When the reaction O-H* + Ta(NMe2)5 → O-Ta(NMe2)4* + HNMe2 (first ligand exchange) on hydroxylated β-Ga2O3(010), with 5.8 terminal OH and 5.8 bridging OH per nm² (1.37 nm² cell) is calculated with r2SCAN+rVV10 (remark: other bonds change too), the d(Ta-O) of the new bond, product is 2.16 Å.